Calculated properties

## Zr2Pt2Ag (space group P4/mbm)
r2SCAN results
volume: 19.0 Å³/atom

## S1 Te2 Y3 (space group C2/m)
r2SCAN+rVV10 results
N_4d(E$_{F}$) of Y in states/(eV·Y atom): 0.61
N_5s(E$_{F}$) of Te in states/(eV·Te atom): 0.007
N_5p(E$_{F}$) of Te in states/(eV·Te atom): 0.057
N_3p(E$_{F}$) of S in states/(eV·S atom): 0.026

## Ac(CN2)Cl (space group P21/m)
r2SCAN results
electron occupation of the 6d subshell per actinium atom: 1.2
centre of gravity of the occupied Ac 6d states with respect to the top of the valence band: -3.36 eV
electron occupation of the 5f subshell per actinium atom: 0.4
centre of gravity of the occupied Ac 5f states with respect to the top of the valence band: -2.76 eV
electron occupation of the 2p subshell per carbon atom: 1.9
centre of gravity of the occupied C 2p states with respect to the top of the valence band: -4.48 eV

## Ag1 Ga5 Rh4 (space group P4/mmm)
r2SCAN results
electron occupation of the 4d subshell per rhodium atom: 8.4
Rh 4d-band center vs. E$_{F}$ (occupied states): -3.18 eV
electron occupation of the 4d subshell per silver atom: 9.7
Ag 4d-band center vs. E$_{F}$ (occupied states): -5.72 eV
electron occupation of the 4s subshell per gallium atom: 1.0
Ga 4s-band center vs. E$_{F}$ (occupied states): -7.93 eV